First-principles data

- rhombohedral ordered BaS₀.₅Te₀.₅ [R3̄m], +1.5% biaxial strain in the (0001) plane: HSE06@PBE calculated minimum direct band gap 2.772 eV
- Sn2HfGeSi2N8 [Cm], +1.6% uniaxial strain along [001]: HSE06@PBE calculated minimum direct band gap 2.145 eV